Calculated properties

Formula, Symmetry, Theory, Remark, Energy relative to the composition-weighted average of CoPdSb2 and CoAgSb2 in their P-3m1 forms [meV/atom]
Co3Ag2PdSb6, R-3, optB86b-vdW, doubtful: it includes the strain energy of another functional's geometry, 7.150